Formula & Space group & System & Functional & Remark & γ_surf [J/m²] \\
\hline
scandium indium oxide (Sc₂InO) & #194 & (101̄2)-oriented surface & DFT (r2SCAN) & - & 1.2 \\
SrZn4O5 & P3m1 & (11-20) surface & DFT (r2SCAN) & perhaps lowered by a distortion & 0.4 \\